Computed values

* CoSi2 [Fm-3m], interstitial Ar, Ar takes a site of Co and pushes that atom out, under 1 bar of Ar, if no compound forms: PBEsol on rescaled r2SCAN geometries (remark: not checked against measurements) common logarithm of the equilibrium Ar-to-host atom ratio in solid solution at 100 °C -103.1, common logarithm of the equilibrium Ar-to-host atom ratio in solid solution at 400 °C -60.0, common logarithm of the equilibrium Ar-to-host atom ratio in solid solution at 800 °C -39.9
* cobalt [No. 225], Ar in an interstitial position (Ar_i), ferromagnetic, under 1 bar of Ar, if no compound forms: RPBE (remark: not checked against measurements; the small cell strains the interstitial, raising its energy) common logarithm of the equilibrium Ar-to-host atom ratio in solid solution at 100 °C -152.0, common logarithm of the equilibrium Ar-to-host atom ratio in solid solution at 400 °C -86.6, common logarithm of the equilibrium Ar-to-host atom ratio in solid solution at 800 °C -56.2
* platinum [No. 225], Ar in an interstitial position (Ar_i), Ar takes a site of Pt and pushes that atom out, under 1 bar of Ar, if no compound forms: r²SCAN (remark: not checked against measurements; run without spin, though r2SCAN would give the crystal moments; the small cell strains the interstitial, raising its energy) common logarithm of the equilibrium Ar-to-host atom ratio in solid solution at 100 °C -148.2, common logarithm of the equilibrium Ar-to-host atom ratio in solid solution at 400 °C -84.8, common logarithm of the equilibrium Ar-to-host atom ratio in solid solution at 800 °C -55.3
* TiSi2 [Cmcm], interstitial Ar, under 1 bar of Ar, if no compound forms: RPBE on rescaled r2SCAN geometries (remark: not checked against measurements; the lowest interstitial has a host atom off its site, which may take a high barrier to reach; the small cell strains the interstitial, raising its energy) common logarithm of the equilibrium Ar-to-host atom ratio in solid solution at 100 °C -151.7, common logarithm of the equilibrium Ar-to-host atom ratio in solid solution at 400 °C -87.2, common logarithm of the equilibrium Ar-to-host atom ratio in solid solution at 800 °C -57.2